Simulation summary

baddeleyite-type HfO2, sulfur-titanium pair (S_O–Ti_Hf), most favourable atomic arrangement for each defect charge by hybrid DFT (HSE06) (remark: its two charges lie on unlike sites or axes; not checked against measurements) => (−1/−2) thermodynamic transition level above the valence band edge 5.24 eV, pressure coefficient of the (-1/-2) transition level relative to the valence band maximum -7 meV/GPa, pressure dependence of the (-1/-2) level depth below EC, d(EC − ET)/dP 8 meV/GPa
extra Ni atom in amorphous SiOₓ with x = 1.75, averaged over the lowest-energy site in each cell by PBEsol on r²SCAN geometries (remark: not checked against measurements; the glass is a bond-switching model) => (+1/0) thermodynamic transition level above the valence band edge 0.73 eV, (0/−1) thermodynamic transition level above the valence band edge 3.53 eV
wurtzite AlN, carbon-sulfur pair (C_N–S_N), most favourable atomic arrangement for each defect charge by DFT (r2SCAN) (remark: its two charges lie on unlike sites or axes; not checked against measurements) => (+1/0) thermodynamic transition level above the valence band edge 0.87 eV, pressure coefficient of the (+1/0) transition level relative to the valence band maximum 2 meV/GPa, pressure dependence of the (+1/0) level depth below EC, d(EC − ET)/dP 40 meV/GPa
anatase TiO2 (I4_1/amd), nitrogen dopant on an oxygen site (N_O), spin-polarized, total moment 2 μB at charge state +3 and 1 μB at charge state +2, not the lowest-energy structure but a metastable one at charge state +3 by hybrid DFT (HSE06) (remark: one charge is never the lowest (negative U)) => (+3/+2) thermodynamic transition level above the valence band edge 1.30 eV, (+3/+2) thermodynamic transition level below the conduction band edge 2.37 eV
cubic diamond (C), oxygen-vacancy pair (O_C–V_C), total magnetic moment 0 μB for q = +2 and 1 μB for q = +1 by DFT (r2SCAN) (remark: may be a broken-symmetry spin state; one charge would lose its carrier to a band; this method missed its lab check) => (+2/+1) thermodynamic transition level above the valence band edge -0.05 eV, (+2/+1) thermodynamic transition level below the conduction band edge 4.41 eV
alpha-GeSe, cadmium dopant on a germanium site (Cd_Ge) by r²SCAN+rVV10 with HSE06 band edges (remark: a charge may not be stable) => (0/−1) thermodynamic transition level above the valence band edge 1.04 eV, (0/−1) thermodynamic transition level below the conduction band edge 0.32 eV, (−1/−2) thermodynamic transition level above the valence band edge 1.17 eV, (−1/−2) thermodynamic transition level below the conduction band edge 0.19 eV
cubic BAs (F-43m), iridium dopant on a boron site (Ir_B) by DD-RSH-CAM (remark: spin-orbit coupling matters here, and is left out; less sure for a partly filled d or f shell) => (+1/0) thermodynamic transition level above the valence band edge 0.71 eV, (+1/0) thermodynamic transition level below the conduction band edge 1.08 eV, (0/−1) thermodynamic transition level above the valence band edge 1.51 eV, (0/−1) thermodynamic transition level below the conduction band edge 0.28 eV
HfZrO4 (Cmmm), indium dopant on a zirconium site (In_Zr) by hybrid DFT (HSE06) (remark: the host's gap may be too narrow; not checked against measurements) => (+1/−1) thermodynamic transition level above the valence band edge 0.52 eV, (+1/−1) thermodynamic transition level below the conduction band edge 4.84 eV
beta-Si3N4 (P63/m), Ge on Si's site next to interstitial H, net spin 1 μB at charge 0 and 0 μB at charge -1 by HISS (remark: it has rearranged away from the named sites; one charge is never the lowest (negative U); this method missed its lab check) => (0/−1) thermodynamic transition level above the valence band edge 2.94 eV, (0/−1) thermodynamic transition level below the conduction band edge 3.69 eV
diamond cubic Si (Fd-3m), Al on Si's site next to interstitial Cr, net spin 4 μB at charge +1 and 5 μB at charge 0 by DFT (r2SCAN) (remark: this method missed its lab check) => (+1/0) thermodynamic transition level above the valence band edge 0.13 eV, (+1/0) thermodynamic transition level below the conduction band edge 0.64 eV
trigonal LiNbO3, calcium dopant on a niobium site (Ca_Nb) by r²SCAN with HSE06 band edges (remark: the host's gap is unsure; the carriers probably lie mostly on the host's atoms) => (+1/−3) thermodynamic transition level above the valence band edge 1.58 eV, (+1/−3) thermodynamic transition level below the conduction band edge 3.45 eV
InGaZnO4 (P2/m), nitrogen-vacancy pair (N_O–V_Zn), cation-ordered structure, O site coordinated by 2 Ga + 2 Zn, average distance 1.99 Å, total magnetic moment 1 μB for q = +2 and 2 μB for q = +1, metastable configuration for q = +2 by DD-r²SCAN (remark: the same atoms are lower as another defect) => (+2/+1) thermodynamic transition level above the valence band edge 1.69 eV, (+2/+1) thermodynamic transition level below the conduction band edge 2.39 eV
beta-Ga2O3 (C2/m), Mg on Ga's site next to Zn on Ga's site, in its lowest form at each charge by DFT (r2SCAN) (remark: the pair may not be bound; its two charges lie on unlike sites or axes; not checked against measurements) => (−1/−2) thermodynamic transition level above the valence band edge 0.90 eV, pressure coefficient of the (-1/-2) transition level relative to the valence band maximum 3 meV/GPa, pressure dependence of the (-1/-2) level depth below EC, d(EC − ET)/dP 42 meV/GPa
monoclinic As2Te3, silver interstitial (Ag_i) by HSE06 + a hydrogenic model with r²SCAN's band mass (remark: a lower state may be missing; spin-orbit coupling matters here, and is left out; less sure for a partly filled d or f shell; this method missed its lab check) => (+1/0) thermodynamic transition level above the valence band edge 0.73 eV, (+1/0) thermodynamic transition level below the conduction band edge 0.00 eV
added Sb atom in a-SiBCN (8% H), averaged over the lowest-energy site in each cell by r²SCAN+rVV10 on r²SCAN geometries (remark: not checked against measurements; the glass is a bond-switching model; the guest binds to a flaw of the glass in some cells; charge or spin leaves the guest in some cells; an electronic state is unsure) => (0/−1) thermodynamic transition level above the valence band edge 1.63 eV
B-Ta2O5 (C2/c), Pd on Ta's site by hybrid DFT (HSE06) (remark: less sure for a partly filled d or f shell; a charge may not be stable; the host's gap is unsure) => (−3/−4) thermodynamic transition level above the valence band edge 4.37 eV, (−3/−4) thermodynamic transition level below the conduction band edge 0.38 eV
cubic ZnS, sulfur monovacancy (V_S), total magnetic moment 1 μB for q = +1 and 0 μB for q = 0 by hybrid DFT (HSE06) (remark: one charge is never the lowest (negative U)) => (+1/0) thermodynamic transition level above the valence band edge 1.22 eV, (+1/0) thermodynamic transition level below the conduction band edge 2.16 eV
sapphire (Al2O3), carbon-carbon pair (C_O–C_O), most favourable atomic arrangement for each defect charge by hybrid DFT (HSE06) (remark: not checked against measurements) => (+1/0) thermodynamic transition level above the valence band edge 4.11 eV, pressure coefficient of the (+1/0) transition level relative to the valence band maximum -7 meV/GPa, pressure dependence of the (+1/0) level depth below EC, d(EC − ET)/dP 58 meV/GPa
single interstitial Co atom in a-LaAlO3, averaged over the lowest-energy site in each cell by HSE06 on r²SCAN geometries (remark: not checked against measurements; a learned potential made the glass; an electronic state is unsure) => (0/−1) thermodynamic transition level above the valence band edge 4.91 eV
ZrO2 (P42/nmc), Be on Zr's site by r²SCAN with HSE06 band edges (remark: the host's gap may be too narrow; the carriers probably lie mostly on the host's atoms) => (+3/+2) thermodynamic transition level above the valence band edge 1.33 eV, (+3/+2) thermodynamic transition level below the conduction band edge 4.38 eV, (+2/−2) thermodynamic transition level above the valence band edge 1.63 eV, (+2/−2) thermodynamic transition level below the conduction band edge 4.08 eV
Al2SbAs (P-4m2), Mn on Al's site, an ordered alloy by r²SCAN+rVV10 with HSE06 band edges (remark: spin-orbit coupling matters here, and is left out; less sure for a partly filled d or f shell; this method missed its lab check) => (0/−1) thermodynamic transition level above the valence band edge 0.58 eV, (0/−1) thermodynamic transition level below the conduction band edge 0.75 eV
BiSbTe3 (P2/m), cobalt dopant on a bismuth site (Co_Bi), alloy with an ordered atomic arrangement by hybrid DFT (HSE06) (remark: an unsure finite-size correction; spin-orbit coupling matters here, and is left out; less sure for a partly filled d or f shell; a charge may not be stable; this method missed its lab check) => (−1/−2) thermodynamic transition level above the valence band edge 0.63 eV, (−1/−2) thermodynamic transition level below the conduction band edge 0.01 eV
WO3 (P2_1/c), gold dopant on a tungsten site (Au_W) by DD-RSH-CAM (remark: spin-orbit coupling matters here, and is left out; less sure for a partly filled d or f shell) => (0/−3) thermodynamic transition level above the valence band edge 2.41 eV, (0/−3) thermodynamic transition level below the conduction band edge 1.45 eV
Si2CN4 (Aea2), titanium interstitial (Ti_i) by DD-RSH-CAM (remark: a lower state may be missing; less sure for a partly filled d or f shell; this method missed its lab check) => (+3/+2) thermodynamic transition level above the valence band edge 1.27 eV, (+3/+2) thermodynamic transition level below the conduction band edge 6.19 eV, (+2/+1) thermodynamic transition level above the valence band edge 3.63 eV, (+2/+1) thermodynamic transition level below the conduction band edge 3.83 eV, (+1/0) thermodynamic transition level above the valence band edge 4.30 eV, (+1/0) thermodynamic transition level below the conduction band edge 3.16 eV